Calculated properties

crystal  case  functional  remark  result
c-BN  interstitial Fe atom (Fe<sub>i</sub>), defect charge -1, spin moment 1 μ<sub>B</sub>, phonon-electron scattering not included  r2SCAN + T-matrix and Boltzmann transport  this method missed its lab check on dopants that give free carriers; the defect's scattering is probably a little low; leaves out scattering by the defect's spin or reorientation; may not be converged in the phonon mesh  critical defect concentration for a 10% drop in κ<sub>L</sub> at 300 K 2e+18 per cm³; critical defect concentration for a 50% drop in κ<sub>L</sub> at 300 K 2.8e+19 per cm³
4-atom Mg cluster on θ-TaN(0001) with a full layer of NH in the sites of the next N  most stable flat-lying geometry  PBEsol  an idealized termination  min. d(Mg–Mg), intracluster 2.91 angstrom; shortest distance to a surface N atom 2.09 angstrom; Bader charge transfer from the cluster to the support (positive when the cluster loses electrons) 4.37 e; sum of the Hirshfeld spin moments of the cluster atoms 0.0 μ_B; adhesion energy from a single-point free-cluster reference at the supported geometry (positive if bound) 5.27 eV